compound & space group & system & functional & volume [Å³ per atom] \\
\hline
ordered Mg$_{0.75}$Zn$_{0.25}$Te & P$\bar{4}$3m, no. 215 & - & PBEsol & 32.0 \\
AcAg$_2$BS$_4$ & I222, no. 23 & -1.2% uniaxial strain along [100] & PET-OMat-S (machine-learned potential) & 20.2 \\
AgSeO3 & P21/m & - & HISS & 12.4 \\
HfNbZn$_6$ & P4/mmm, no. 123 & - & PBEsol & 15.1 \\
CuSi2P3 & Imm2 & at 3 GPa & PET-OMAD-S (machine-learned potential) & 17.2 \\
CaGa$_2$Si$_2$ & P$\bar{3}$m1, no. 164 & - & PBEsol & 20.4 \\
ordered Ga$_{0.4}$Al$_{0.6}$As & C2, no. 5 & - & r2SCAN & 22.8 \\
Hg$_3$KNa$_2$PSb & R3m, no. 160 & - & HSE06 & 31.0 \\